compound & symmetry & system & method & remark & result \\
\hline
Mg-substituted tetragonal WSi2(112) (Si-terminated, one Si → Mg, site depth 4.4 Å) & - & - & r2SCAN+rVV10 on rescaled rev-vdW-DF2 geometries & the same calculation in rev-vdW-DF2 missed its lab check on pure metals & substitution energy (Mg taken from solid Mg, Si returned to solid Si) 1.47 eV \\
MoP (molybdenum phosphide) & P-6m2 & free-standing (0001) nanofilm (thickness 0.8 nm), 5-atomic-layer slab, Mo termination on both surfaces, 300 K, current ∥ [1-100] & r²SCAN & not checked against measurements; magnetic here, unlike the bulk, perhaps spuriously; functionals differ widely on its moments & ballistic conductance per width (Fermi level shifted by -0.2 eV) 9.46 G₀/nm; ballistic conductance per width (Fermi level shifted by -0.1 eV) 8.98 G₀/nm; ballistic conductance per width (Fermi level shifted by +0.1 eV) 6.59 G₀/nm; ballistic conductance per width (Fermi level shifted by +0.2 eV) 7.48 G₀/nm \\
vacant O site with H and F introduced, near the interface of amorphous Al2O3 on amorphous InGaZnO4 & - & 0.6 Å from interface 1 on the amorphous Al2O3 side & HSE & one site in one model; a lower structure may be missing; not checked against measurements & binding energy (positive if bound) relative to a free H atom and a free F atom (charge +2 before and after) 7.84 eV; binding energy (positive if bound) relative to a free H atom and a free F atom (Fermi level at the VBM of amorphous InGaZnO4) 7.84 eV; binding energy (positive if bound) relative to a free H atom and a free F atom (Fermi level at mid-gap of amorphous InGaZnO4) 7.84 eV; binding energy (positive if bound) relative to a free H atom and a free F atom (Fermi level at the CBM of amorphous InGaZnO4) 7.84 eV \\
Ge(100)-(2×1):H with one H per dimer atom & - & etch step (*Ge)2(*GeH)GeF + HF(g) + HF(g) → (*Ge)2GeF2 + *GeH2 + HF(g) (HF breaking the Ge-Ge dimer bond, with a second HF as the proton's relay), 1.28 nm² surface cell & r2SCAN+rVV10 & its k-points omit Γ, so the gap may be too wide & highest occupied level of the slab (before the step, relative to vacuum) -5.22 eV; lowest unoccupied level of the slab (before the step, relative to vacuum) -3.83 eV; highest occupied level of the slab (after the step, with any gaseous product gone, relative to vacuum) -5.26 eV \\
P1 Pd5 Zn1 & P4/mmm & cell and coordinates from the r²SCAN meta-GGA & LAK + Boltzmann transport with a constant mean free path & the same calculation in r2SCAN missed its lab check & apparent carrier density from the size of the mean Hall coefficient at 295 K 2.71 ×10²² cm⁻³; Hall mobility at 295 K per nm of mean free path 1.51 cm²/(V s) \\
ZrSiO4 (zirconium silicate) & I4_1/amd & O-site As (As_O) & HSE & an unsure finite-size correction; the host's gap may be too narrow; not checked against measurements & transition level above valence band (+5/+3) 2.51 eV; transition level below conduction band (+5/+3) 3.93 eV \\
beta-Si3N4 & P63/m & interstitial Ti, charge 0, spin 1, about Ci symmetry, nucleus: Si with 4 N at 1.74 to 1.76 Å, 2.71 Å from the atom with the most spin, mean of 2 alike & HSE & this charge is never the stable one; the isotropic part lacks core polarization & isotropic ²⁹Si hyperfine coupling a 11.4 MHz; axial ²⁹Si hyperfine coupling b (A∥ = a + 2b) 1.10 MHz \\
3C-SiC (F-43m) with Ga on 0.926% of the C sites (4.5×10²⁰ cm⁻³) & - & periodic array of neutral dopants, at the undoped r2SCAN lattice, no spin-orbit coupling & LAK on r2SCAN geometries & not checked against measurements & shift on doping of the lowest level into which the conduction band edge splits (minority spin) -0.050 eV; spectral weight of the lowest level into which the conduction band edge splits (minority spin) 33 %; shift on doping of the second-lowest level into which the conduction band edge splits (minority spin) 0.032 eV; spectral weight of the second-lowest level into which the conduction band edge splits (minority spin) 66 % \\
a-In–Ga–Zn–O with cation ratio In:Ga:Zn = 2:1:1 & - & In atom (bonded to 5 O; 3.89 Å from the defect) at an O vacancy holding two H (charge +2; as one H on metal and a hydroxyl; the missing O was bonded to 1 In, 1 Ga and 2 Zn; nearest metals In at 1.8 Å, Zn at 2.0 Å, Zn at 2.2 Å, Ga at 2.4 Å and Zn at 3.6 Å) & r²SCAN & such values missed their lab check, which had only other elements; a learned potential made the glass & quadrupole coupling C_Q of ¹¹⁵In 306 MHz; field-gradient asymmetry η 0.81 \\
Al2O3 (alumina) & R-3c & corundum phase, strained along the (0001) normal, zero transverse strain & r²SCAN & - & stiffness of the softest long-wavelength acoustic wave (at 12% tensile strain) 21.4 GPa \\
LaF3(0001) & - & reaction La(OCH3)* + 2 F* → La vacancy + LaF2(OCH3)(g) at a top La atom (originally bonded to 9 F), 1.33 nm² cell & RPBE//r2SCAN+rVV10 & not checked against measurements & desorption energy of the etch product 2.91 eV \\
clean RuAl(110) & - & O atom (bonded to C and Ti, and to Ru of the surface) of intact adsorbed Ti(OMe)4, adsorbed at a surface density of 1.00 × 10¹⁴ per cm² & RPBE ΔSCF on r2SCAN+rVV10 geometries & not checked against measurements & core-level O 1s binding-energy shift (relative to O bonded to C and Ti in gaseous Ti(OMe)4, after adding the adsorbate-free surface's work function) -1.06 eV \\
solid Ir(hfac)3 & - & molecular crystal, space group P21/c, 4 formula units per primitive cell, hypothetical packing copied from the Cr analogue & r2SCAN+rVV10//rev-vdW-DF2 & the same calculation in rev-vdW-DF2 missed its lab check on differences between like compounds & static sublimation energy (no vibrations) 155.6 kJ/mol; sublimation enthalpy at 298 K (estimated as the static energy minus 2RT) 150.6 kJ/mol \\
wurtzite zinc oxide & P6_3mc & O-site Se (Se_O), charge +1, spin 1/2, about C1 symmetry, nucleus: O with 4 Zn at 1.92 to 2.00 Å, 3.25 Å from the atom with the most spin & r2SCAN on HSE06 geometries & in a test radical the isotropic part was over 25% off the all-electron value & isotropic ¹⁷O hyperfine coupling a -6.30 MHz; axial ¹⁷O hyperfine coupling b (A∥ = a + 2b) -6.31 MHz \\
intermediate in the aqueous oxidation of the Ge-Si bond of Ge(SiH3)2(OH)-SiH3 (a cluster model of SiGe) by peracetic acid & - & 3 further explicit waters, etchant at 1 mol/L, multistep oxidation; at this point: with the bond whole & B3LYP-D4/C-PCM & - & Ge-Si distance (bond to the leaving group) 2.415 Å \\
a 5-atom Ir cluster on Ir(111) & - & unreacted with the surface & r2SCAN+rVV10 & this method missed its lab check; the program warned about an electronic state & energy of the heaped or upright form less the flat-lying form 0.75 eV \\
Mo(NtBu)2(NMe2)2 adsorbed on bare Cu(111) & - & 0.67 intact molecules per nm² & r2SCAN+rVV10 & - & shortest bond from adsorbate N to surface Cu 2.09 Å; largest change in Mo-N bond length on adsorption 0.097 Å; largest change in C-N bond length on adsorption 0.036 Å \\
H2O + SiCl(OSiH3)3 reaction yielding HCl + Si(OH)(OSiH3)3 in water & - & solutes in molecular (undissociated) form, 1 M in pure water, implicit solvation only & DLPNO-CCSD(T)/CBS//B3LYP-D4 plus ωB97M-V/SMD solvation & checked against only a few measurements & Gibbs energy of reaction at 25 °C -8.7 kJ/mol \\
breaking of the Si-O bond of SiH3-OH with H3PO4 as the aqueous etchant & - & 1 M etchant, 3 more waters treated explicitly, associative channel & LC-ωPBE-D3(BJ)/SMD//B3LYP-D4 & this method missed its lab check & Gibbs energy of the reactant complex relative to the separated reactants (25 °C) 14.4 kJ/mol; Gibbs energy of the first transition state relative to the separated reactants (Si-O forms and 2 H transfers, 25 °C) 58.0 kJ/mol; Gibbs energy of the intermediate relative to the separated reactants (adduct, 25 °C) 29.1 kJ/mol; Gibbs energy of the product complex relative to the separated reactants (25 °C) 6.9 kJ/mol \\
β-Ga2O3(010) slab with a fluorinated surface holding 11.6 F per nm² & - & reaction Ga* + 3 F* + 3 SiH4(g) → Ga vacancy + GaH3(g) + 3 SiH3F(g) at a top Ga atom (originally bonded to 3 F and 2 O), 1.37 nm² surface cell & rev-vdW-DF2//r2SCAN+rVV10 & r2SCAN+rVV10 missed its lab check on which materials etch; the surface is metastable, as it has a lower form & overall reaction energy per atom removed 2.53 eV \\
gaseous B(allyl)Cl2 & - & name: (allyl)dichloroborane & r2SCAN-D4//ωB97X-D3(BJ) & not checked against measurements & vertical ionization energy 9.44 eV; adiabatic ionization energy 9.00 eV; adiabatic electron affinity 0.53 eV; anion vertical detachment energy 2.70 eV \\
Zr single atom + V_S(top) in free-standing 1H-WS2 monolayer & - & - & rev-vdW-DF2 on r2SCAN+rVV10 geometries & the same calculation in r2SCAN+rVV10 missed its lab check & binding energy (at its deepest site, against the free atom, positive if bound) 6.51 eV; energy relative to the free atom (at the transition state for passing through) 0.54 eV; energy relative to an adatom on the pristine sheet (at its deepest site) -4.01 eV; energy relative to an adatom on the pristine sheet (at the transition state for passing through) 3.04 eV \\
Fe adatom on a free-standing GaSe monolayer containing a single top-layer Se vacancy & - & - & rev-vdW-DF2 on r2SCAN+rVV10 geometries & not checked against measurements; a trap on the path costs more to leave; from below, a trap on the path costs more to leave; leaving the opening costs more & barrier to pass through the sheet from where it lands (from above) 0.98 eV; barrier to pass through the sheet from where it lands (from below) 0.27 eV \\
the gas-phase dissociation ScCl3(PH3) → ScCl2(PH3) + Cl & - & - & r2SCAN-D4//ωB97X-D3(BJ) & not checked against measurements & bond dissociation energy at 0 K 5.28 eV \\